Q: What does r2SCAN+rVV10 give for a surface Al atom (bonded to 7 Al, and to C of the adsorbate; 0.4 Å above the adsorbate-free surface's top heavy atom) beside intact adsorbed CoCp(CO)2 on Al(111) (clean surface) (adsorbed at a surface density of 0.91 × 10¹⁴ per cm²) (remark: partly dissociated, with a bond stretched by over 18%)?
A: The shortest Al–Al bond length is 2.83 angstrom, the d_max(Al–Al) is 2.99 angstrom and the d(Al–C_ads) is 2.09 angstrom.